First-principles data

Task: estimate the PBEsol result for half-Heusler TbNiBi.
Answer: Poisson's ratio (Hill average) 0.254, longitudinal speed of sound in a polycrystal 3.780 km/s, transverse speed of sound in a polycrystal 2.170 km/s, elastic Debye temperature 256.9 K, density of states within about 0.2 eV of the Fermi level 2.772 states/eV per atom and mean Fermi velocity 0.301 10⁵ m/s

Q: What does DD-RSH-CAM give for benzene chromium tricarbonyl [P2₁/m, No. 11] (under 1 GPa pressure)?
A: The calculated band gap is 6.0 eV.

Task: estimate the LDA result for InBN₂ [P-3m1, No. 164].
Answer: lowest optical phonon at the zone centre (negative if imaginary) -600.5 cm⁻¹

Q: What does PBEsol give for WTiSiC₃ [P3m1, No. 156]?
A: The density of states within about 0.2 eV of the Fermi level is 0.378 states/eV per atom, the elastic constant C11 is 342.0 GPa, the elastic constant C12 is 145.9 GPa, the elastic constant C13 is 131.8 GPa, the elastic constant C33 is 400.8 GPa and the elastic constant C44 is -3.80 GPa.

Q: What does HSE06+D3(BJ) give for C14H4Se12 [P-1] (on the lattice of C14H4S12)?
A: The calculated smallest direct gap is 1.399 eV and the hole mass (harmonic mean over directions) is 1.091 m_e.

Task: estimate the PBEsol result for LaCmBr₃Cl₃ [P-6, No. 174] (+3% uniaxial deformation along [11-20]).
Answer: net magnetic moment 0.9 μB/atom

Task: estimate the HSE06+D3 result for C₇H₅NO₅ [P-1, No. 2] (+0.8% (100) biaxial strain).
Answer: calculated smallest direct gap 3.655 eV, hole mass (harmonic mean over directions) 2.999 m_e, energy relative to the unstrained cell 0.022 meV/atom and mean in-plane stress, positive in tension 0.146 GPa

Q: What does HSE06 give for rutile vanadium dioxide [P4₂/mnm, No. 136]?
A: The largest spin moment on one atom is 0.893 μB.